Calculated properties

DFT-PBE gives SbBa3 [Fm-3m, #225] a calculated band-gap energy of 0.00 eV.

DFT-PBE predicts that Nb2CN [P4/nmm, #129] (-2.4% axial strain along [001] at fixed cross-section) has a calculated band-gap energy of 0.00 eV.

rev-vdW-DF2 predicts that Ge2C3 [R3m, #160] has a volume of 11.3 A^3/atom.

r2SCAN+rVV10 gives SnSi11 [C2, #5] a formation energy from the elements of 0.04 eV atom⁻¹.